DFT results

1. monoclinic ScNb5Ru6 (space group P2/m): r2SCAN σ_abs/V for a small spherical nanoparticle in water at λ = 400–700 nm 7.9 μm²/μm³, σ_abs/V for a small spherical nanoparticle in water at λ = 700–1350 nm 4.0 μm²/μm³
2. antiperovskite Ca3PbO (space group Pm-3m): r2SCAN NN Ca–O separation 2.42 Å, NN Ca–Pb separation 3.42 Å
3. Al5S8 (space group F-43m): r2SCAN interband ε_2 at 0.5 eV 13, interband ε_2 at 0.75 eV 8.7, interband ε_2 at 1 eV 3.1, interband ε_2 at 1.25 eV 1.7, interband ε_2 at 1.5 eV 1.6, interband ε_2 at 2 eV 0.16
4. rhombohedral YInGa2Br6 (space group R3): HSE06 calculated min. direct gap 3.65 eV, calculated SOC-corrected band gap 3.56 eV